Computed values

- CuAu2 in I4/mcm: MS-PBEl (remark: doubtful) mean density of states in a window of roughly ±0.2 eV centred on EF 0.333 states/eV per atom
- NaIBr2 in P6_3/mmc: r2SCAN meta-GGA electron band mass 0.44 m_e
- NbSi5C6 in P3m1: HSE06 hybrid DFT formation energy -0.14 eV per atom
- Sn2Al2Se3S in Fmm2, uniaxial [010] strain of -4.5%, laterally clamped: LAK mean density of states in a window of roughly ±0.2 eV centred on EF 0.224 states/eV per atom
- Cu2BeGeSe4 in I-42m: PET-OMAD-S (machine-learned potential) mean atomic volume 19.9 Å³/atom
- MnSn2Te4 in C2/m: r2SCAN meta-GGA average distance from Sn to its 6 nearest neighbors 3.112 Å
- Al2Ag2STeSe2 in C2, (001) plane strained biaxially by +1%, remaining dimensions unchanged: DFT (PBEsol) (remark: without LO-TO splitting) top zone-centre optical mode 391 cm⁻¹
- BaAl2S4 (barium thioaluminate) in I422: DFT (PBEsol) (remark: doubtful) harmonic mean of the directional hole effective masses 1.144 m_e
- Hf2ZrSSe5 in P3m1, pressurized to 1 GPa: rVV10 frequency of the lowest Γ-point optical mode (negative values denote imaginary frequencies) 21.15 cm⁻¹
- TiHfN2Br2 in P2/m: r²SCAN+D3(BJ) mean atomic volume 17.2 Å³/atom
- beta-Sn3N4 in P63/m: r2SCAN meta-GGA D_calc 5.873 g/cm3, mean nearest-neighbor separation 2.031 Å, cell parameter a 8.848 Å, c-axis lattice parameter 3.438 Å, average distance from Sn to its 4 nearest neighbors 2.039 Å [expt.: Sn3N4 (γ, spinel, Fd-3m): density 7.42 g/cm³]
- Al3ScN4 in Amm2, ε_biax = -1% in the (010) plane: DFT (PBEsol) strain-induced change in total energy 2.467 meV atom⁻¹, average in-plane stress (tensile positive) -3.343 GPa
- Hf2CS in R-3m: WC mean density of states in a window of roughly ±0.2 eV centred on EF 0.321 states/eV per atom, average Fermi velocity 4.211 10⁵ m/s
- Mg2SrTeO6 in R-3: DFT (PBEsol) calculated Eg^dir 3.407 eV
- NbZrCSi in P-3m1: r2SCAN meta-GGA mean atomic volume 15.0 Å³/atom
- Zr3GeO8 in Pmmm: HSE06 hybrid DFT electron band mass 0.39 m_e
- SiBr3 (hexabromodisilane) in R-3, pressurized to 1 GPa: HSE06+D3 frequency of the lowest Γ-point optical mode (negative values denote imaginary frequencies) 28.91 cm⁻¹
- AlZr2Sc in P4/mmm: MS2 calculated electronic band gap 0.00 eV
- Sc2NbZn in P4/mmm, -2.4% biaxial strain in the (100) plane: DFT (PBEsol) mean density of states in a window of roughly ±0.2 eV centred on EF 0.894 states/eV per atom, average Fermi velocity 3.013 10⁵ m/s, strain-induced change in total energy 11.32 meV atom⁻¹, average in-plane stress (tensile positive) -4.036 GPa
- CuSnO3 (copper stannate) in Pnma: DFT (PBEsol) D_calc 7.017 g/cm3, mean nearest-neighbor separation 1.995 Å, cell parameter a 5.345 Å, b-axis length 7.647 Å, c-axis lattice parameter 5.332 Å, mean Cu-site bond distance (CN = 8) 2.379 Å
- SrBaS2O8 in R-3: r²SCAN+D3(BJ)+SOC mean atomic volume 14.3 Å³/atom
- InAgSeTe in R3m: vdW-DF-C09 mean density of states in a window of roughly ±0.2 eV centred on EF 0.065 states/eV per atom
- V2ScYO8 in I-4m2: SG4 bulk elastic modulus 144 GPa
- full-Heusler AuBa2Sb: HSE06 hybrid DFT calculated Eg^dir 1.352 eV